DFT results

Q: What does r²SCAN+rVV10 give for GaEt3 adsorbed on fluorinated rutile SnO2(110), with 4.7 terminal F and 4.7 bridging F per nm² (coverage 0.78 per nm², reacted: split into GaC4H10 (on F) and C2H5 (on F), 1 Ga-C bond opened) (remark: not checked against measurements; electrons probably enter the slab's conduction band, so it's sensitive to the cell and method; depends on the slab's thickness; other products may be lower)?
A: The E_ads for reactive adsorption from the gas phase (negative if exothermic) is -2.52 eV.